| Formula | Symmetry | Method | Position of the strongest infrared absorption band [1/cm] | Infrared intensity I_IR of the strongest IR-active phonon [km/mol] | IR intensity summed over all modes [km/mol] | Maximum polar-mode LO frequency ω_LO [1/cm] |
|---|---|---|---|---|---|---|
| monoclinic MgGeSe3 | P2_1/m, No. 11 | r2SCAN+rVV10 and r2SCAN | 290 | 276 | 1302 | 343 |
| Tm2Ti2O7 | Fd-3m | DFT (r2SCAN) | 375 | 5425 | 18737 | 735 |
| monoclinic C5H10ErNO8 | P2_1, No. 4 | r2SCAN+rVV10 and r2SCAN | 1611 | 2292 | 13048 | 3268 |
| orthorhombic YMgScSe4 | Imma, No. 74 | r2SCAN+rVV10 and r2SCAN | 168 | 454 | 2912 | 312 |
| Ba3IrO6 | C2/m | PBEsol+U | 527 | 2309 | 10459 | 656 |
| cubic potassium magnesium hydride | Pm-3m, No. 221 | DFT (r2SCAN) | 622 | 6881 | 8723 | 1307 |
| cubic thallium hexachloroplatinate | Fm-3m, No. 225 | r2SCAN+rVV10 and r2SCAN | 332 | 329 | 586 | 341 |
| cubic Na4Ga3Si3O12Cl | P-43n, No. 218 | DFT (r2SCAN) | 924 | 4132 | 11908 | 1023 |
| trigonal Ba3PdSn2O9 | P-3m1, No. 164 | DFT (r2SCAN) | 609 | 4039 | 15260 | 758 |
| orthorhombic CuGeON | Pmc2_1, No. 26 | DFT (r2SCAN) | 740 | 662 | 2409 | 951 |
| monoclinic CaFe3O(PO4)3 | P2_1/m, No. 11 | r2SCAN+U and HSE06 | 1074 | 2489 | 18606 | 1244 |
| monoclinic CoW2Cl10 | Cc, No. 9 | r2SCAN+U+rVV10 and HSE06 | 363 | 419 | 1892 | 387 |
| rhombohedral K3(B12H12)Br | R-3m, No. 166 | DFT (r2SCAN) | 2553 | 1939 | 4291 | 2622 |
| ordered inverse spinel magnesium orthotitanate | - | DFT (r2SCAN) | 581 | 794 | 6447 | 782 |
| tetragonal Sr2Cr2OSe2F2 | I4/mmm, No. 139 | r2SCAN+U and HSE06 | 467 | 1493 | 3529 | 523 |
| tetragonal strontium chromate | I4_1/a, No. 88 | DFT (r2SCAN) | 904 | 1909 | 3501 | 993 |
| 2H-copper indium oxide | P6_3/mmc, No. 194 | DFT (r2SCAN) | 379 | 1057 | 1739 | 715 |
| orthorhombic Ba2MnSe3 | Pnma, No. 62 | r2SCAN+rVV10 and HSE06 | 126 | 202 | 1079 | 237 |
| SnP2Se3S3 | R3 | r2SCAN+rVV10 and r2SCAN | 543 | 1087 | 2619 | 558 |
| monoclinic Cu2Nb8O21 | C2/m, No. 12 | DFT (r2SCAN) | 435 | 5522 | 51228 | 978 |
| NaTbSe2 | R-3m | r2SCAN+rVV10 and r2SCAN | 147 | 522 | 908 | 224 |
| I-Cu2WS4 | I-42m | r2SCAN+rVV10 and r2SCAN | 444 | 459 | 549 | 456 |
| Ba3ZnTa2O9 | P-3m1 | DFT (r2SCAN) | 214 | 3523 | 16755 | 812 |
| KSnAs | P63mc | r2SCAN+rVV10 and r2SCAN | 187 | 222 | 333 | 219 |